First-principles data

Within a mean-field microkinetic model on RPBE//rev-vdW-DF2 (worse than guessing on published processes), thermal ALD of Ru on Ru(0001) from Ru(CH2CHCHCH2)(CO)3, then H2O (doses: 10 Pa for 2 s then 100 Pa for 10 s, with 5 s purges) (remark: this model missed its lab check; the precursor already loosens a ligand as it lands; the model has no sink for the precursor's carbon, so any that stays limits growth; self-limited growth, with solid C favoured) is found to have a net growth per cycle (GPC) of Ru at 400 °C of 1.8 atoms/nm².
Within ωB97M-V//ωB97X-D3(BJ), the gas-phase dissociation CHF2Cl → CF2Cl + H (remark: not checked against measurements) is found to have a bond dissociation energy D_0 of 4.31 eV.
the gas-phase reaction Si(OCH3)3(CH2CH2CH3) + cyclo[OSiH2OSiH2OSiH2OSiH2] → Si(OCH3)2(CH2CH2CH3)(OSiH2OSiH2OSiH2OSiH2OCH3) (second reactant: a molecular model of a siloxane ring of four Si; surface modeled: silica) was studied in transition-state theory with Eckart tunneling on ωB97M-V//ωB97X-D3(BJ) (remark: not checked against measurements), where its log10 k_HPL at 100 °C (k in cm³/molecule/s) equals -29.0, its log10 k_HPL at 200 °C (k in cm³/molecule/s) equals -26.6, its log10 k_HPL at 300 °C (k in cm³/molecule/s) equals -25.0 and its log10 k_HPL at 400 °C (k in cm³/molecule/s) equals -23.8.
Within r²SCAN with HSE06 band edges, an interstitial As atom (As_i) in tetragonal germania (optimal growth conditions for doping, As at 0 eV on a chemical-potential scale where the pure element is 0) (remark: a lower state may be missing; not checked against measurements) is found to have an energy of formation for net charge +2 with the electron chemical potential at the VBM of 2.24 eV and an energy of formation for net charge +1 with the electron chemical potential at the VBM of 5.16 eV.
Within r²SCAN+rVV10, the reaction SiH3Cl(g) → SiH2Cl* + H* (dissociative adsorption) at two bonded surface atoms (bare Si and bare Si) on Si(110) surface with its remaining dangling bonds terminated by H (lateral cell area of 1.25 nm²) is found to have a ΔZPE‡ (transition state minus adsorbed state) of -0.01 eV, a change in the transition-state energy on including ZPE, versus separated reactants of 0.02 eV, a ΔZPE_ads before reaction of 0.03 eV and a ΔE_ZPE of the product state, referenced to the separated reactants of 0.05 eV.
ZrO2 (polar orthorhombic, Pca2_1) co-doped with Y on 6.25% and Ga on 6.25% of cation sites, with charge-compensating vacancies on 3.12% of the O sublattice (zero external stress, single Zr28Y2Ga2O62 SQS cell, concerted ferroelectric switching by O migration across the cation layers via Pbcm) was studied in r²SCAN+rVV10 (remark: this method missed its lab check; real films switch at far lower fields), where its intrinsic coercive field from the maximum slope of the switching path, forward equals 13.7 MV/cm and its intrinsic switching field from the maximum slope of the energy path, backward equals 10.4 MV/cm.
Within PBE0-D3(BJ)//ωB97X-D3(BJ), the dissociation of BH3(OH2) into BH2(OH2) and H in the gas phase (remark: not checked against measurements) is found to have a bond dissociation energy D_0 of 4.20 eV.
Within HSE06, H diffusing interstitially in monoclinic hafnia (path: the lowest for long-range travel within one plane, charge +1) (remark: a rival form or path lies close; not checked against measurements) is found to have a volume of migration, defined as +∂Em/∂p of 1.1 Å^3, a dE_m/dε for in-plane biaxial strain, (001) plane (ε > 0 in tension) of -2 meV/% and a strain derivative of the migration barrier for uniaxial stress along [100] (tensile strain positive) of 5 meV/%.
Within LAK with a full core hole on r²SCAN geometries, an O atom (neighbours Ga at 1.80 Å (which has 4 O), In at 2.06 Å (4 O), Zn at 2.06 Å (5 O); 3.22 Å from the defect) at an O vacancy (charge 0; the missing O was bonded to 3 In and 1 Ga; nearest metals Ga at 1.6 Å, In at 1.8 Å, In at 2.4 Å, In at 2.7 Å and In at 3.4 Å) in amorphous 3:1:1 indium-gallium-zinc oxide (1 eV broadening, energies calibrated against the measured ZnO peak) (remark: not checked against measurements; a learned potential made the glass) is found to have an O K-edge absorption cross section at the 1st of 4 peaks of 0.82 Mb, a σ_peak (O K-edge, 2nd of 4 peaks) of 0.90 Mb, a σ_abs at the 3rd of 4 O K-edge peaks of 0.61 Mb and an O K-edge NEXAFS peak height (absolute cross section, 4th of 4 peaks) of 0.51 Mb.
Within PBE0-D3(BJ), the gas-phase reaction Si(OtBu)4 → Si(OtBu)3 + OtBu is found to have a Si-O bond length to the leaving ligand in the reactant of 1.625 angstrom, a total Wiberg-Mayer bond index to the leaving ligand of 0.78, a relaxed force constant (1/compliance constant) of the scissile bond of 480 N/m, a q_Bader(leaving ligand) in the reactant of -0.82 e and an electronic dissociation energy with fragments kept at their geometries in the reactant of 524 kJ mol⁻¹.
An O atom (neighbours Zn at 1.91 Å (which has 4 O), Zn at 1.92 Å (5 O), Zn at 1.96 Å (4 O), Zn at 2.22 Å (5 O); 2.51 Å from the defect) at interstitial H (charge 0; as H on metal; nearest metals Zn at 1.8 Å, Zn at 1.8 Å, Zn at 2.7 Å, Zn at 2.9 Å and Zn at 2.9 Å) in amorphous ternary oxide containing gallium and zinc in a mole ratio of 1 to 5 was studied in r²SCAN (remark: a learned potential made the glass; this form is never the stable one in HSE06), where its Ns↑ − Ns↓ in the atom's PAW sphere equals 0.002 electrons and its p contribution to the atom's net spin in its projector augmented-wave (PAW) sphere equals 0.080 electrons.
C randomly substituted for N in titanium mononitride (TiN) (space group Fm-3m, cubic) (c = 5.8/100 per lattice site, or 12% relative to N sites only, static ions, directional average) was studied in PBEsol + Kubo-Greenwood (remark: not checked against measurements), where its ρ0 equals 3.7 μΩ·cm and its specific residual resistivity of the defects ρ0/c equals 0.64 μΩ cm per % of sites.
A Ga atom (bonded to 4 O at 1.83 to 1.92 Å) in a-InGaZnO4 (cooling rate 270 K/ps) (pristine, quenched model 1) was studied in LAK on r²SCAN geometries (remark: such values missed their lab check; a learned potential made the glass), where its ⁷¹Ga quadrupole coupling C_Q (eQV_zz/h) equals 10.6 MHz.
the gas-phase dissociative ionization e⁻ + SiCl(NHMe) → SiCl⁺ + NHMe + 2 e⁻ was studied in ωB97M-V//ωB97X-D3(BJ) (remark: not checked against measurements), where its thermochemical reaction threshold ΔE(0 K) equals 11.46 eV.
Within r²SCAN+rVV10, one Li atom on free-standing monolayer 1T-HfS2 with one S vacancy in the upper face (where it lands from above, in a periodic sheet of 47 atoms) (remark: the spin state depends on the k-mesh) is found to have a highest occupied eigenvalue aligned to the electrostatic vacuum potential on the atom's side of -4.75 eV and a LUMO energy referenced to vacuum at the atom-bearing face of -4.66 eV.
the dissociation of BrF2 into BrF and F in the gas phase was studied in B2GP-PLYP-D3(BJ)//ωB97X-D3(BJ) (remark: not checked against measurements), where its bond dissociation energy D_0 equals 1.26 eV.
Within PBE0-D3(BJ) on r²SCAN+rVV10 geometries, one Kr atom in a-C:H with a hydrogen content of 36 at.% (simulation cell C96H54) (energetically preferred site in one glass model, centered 2.89 Å from the nearest atom of the unperturbed network, closest approach Kr–H at 2.90 Å) (remark: not checked against measurements; the glass is a bond-switching model) is found to have an energy of solution from the gas phase (negative if energetically favourable) of -0.36 eV.
Within GGA-PBEsol, V on Rh(110) in pseudomorphic registry (remark: the same calculation in r2SCAN+rVV10 missed its lab check on wetting) is found to have a ΔE per atom for adding monolayer 1 from unstrained bulk metal (< 0 for wetting) of -0.70 eV, an energy change per atom on transferring metal from its unstrained bulk to monolayer 2 of 0.42 eV, an energy change per atom on transferring metal from its unstrained bulk to monolayer 3 of -0.25 eV, a first-monolayer wetting energy per unit area relative to the bulk metal (negative = wetting) of -1.12 J m⁻² and an energy per atom to bury the first monolayer beneath the top substrate layer of -0.42 eV.
Within GGA-PBEsol, a rutile TiO2 supercell (8 formula units) with 4 Ge substituting for Ti (fixed-strain, single-domain calculation at 0 K on one stress-free quasirandom Cm structure, a ≤ b in the ideal rutile basis) (remark: the same calculation in r2SCAN+rVV10 missed its lab check; the cell is polar, so this may be a frozen ferroelectric's response; undoped rutile TiO2 comes out much too soft) is found to have a secant permittivity along b between ±1 MV/cm of 46.8, a ΔPb at 1 MV/cm (stiffer polarity) of 3.75 μC/cm², a Wst (1 MV/cm, E ∥ b, stiffer sense) of 1.85 J/cm³, a field-induced polarization at 1 MV/cm along b in the softer sense of 4.37 μC/cm² and a stored energy density ∫E dP from 0 to 1 MV/cm along b, on the softer side of the P–E curve of 2.29 J/cm³.
Within LDA, the perovskite phase of SrSnO3 (film with 0% equibiaxial strain in the (110) plane, P-1 symmetry, axes apc ≤ bpc, monodomain, cell fully clamped, 0 K) (remark: not checked against measurements; functionals give different space groups) is found to have a lowest principal static dielectric constant of 14.9, an intermediate principal component of the diagonalized static dielectric tensor of 16.5 and a static dielectric constant εs (largest principal component) of 17.0.
Within scalar-relativistic ωB97M-V, the calcium–gallium neutral-atom pair in isolation (lowest-energy state found, with respect to the isolated atoms) (remark: not checked against measurements) is found to have an interaction energy at a separation of 1.1 Å of 66.30 eV, an interaction energy at a separation of 1.2 Å of 44.68 eV, an interaction energy at a separation of 1.3 Å of 30.50 eV, an interaction energy at a separation of 1.4 Å of 21.19 eV, an interaction energy at a separation of 1.5 Å of 15.02 eV and an interaction energy at a separation of 1.6 Å of 10.85 eV.
Within HSE06 + Boltzmann transport with a constant mean free path, LuPdGa2 (space group Cmcm) (r2SCAN structure, axes a < c < b) (remark: the same calculation in r2SCAN missed its lab check) is found to have an ordinary RH (B ∥ a, B → 0, 295 K) of 3.19 ×10⁻¹⁰ m³/C, a weak-field ordinary Hall coefficient at 295 K with the magnetic field along the b axis of 5.43 ×10⁻¹⁰ m³/C, a normal Hall coefficient at 295 K in a weak magnetic field parallel to c (negative for n-type conduction) of 3.25 ×10⁻¹⁰ m³/C and a directional mean of the ordinary Hall coefficient for ωcτ ≪ 1 at 295 K (RH < 0 for electrons) of 3.96 ×10⁻¹⁰ m³/C.
the barium–hafnium neutral-atom pair in isolation (lowest-energy state found, with respect to the isolated atoms) was studied in scalar-relativistic CCSD(T) (remark: not checked against measurements; lacks spin-orbit coupling, which matters here), where its interaction energy at a separation of 1.1 Å equals 204.7 eV, its interaction energy at a separation of 1.2 Å equals 137.0 eV, its interaction energy at a separation of 1.3 Å equals 92.93 eV, its interaction energy at a separation of 1.4 Å equals 62.89 eV, its interaction energy at a separation of 1.5 Å equals 42.74 eV and its interaction energy at a separation of 1.6 Å equals 29.16 eV.
The removal of one surface atom as Pt(g) on Pt(111) + 5.0 Br/nm² (adsorbed on the bare surface) (A = 0.80 nm² per surface cell) was studied in rev-vdW-DF2//r²SCAN+rVV10 (remark: not checked against measurements; an upper bound), where its removal energy of the most easily removed site found, with surface species providing any ligands equals 6.23 eV.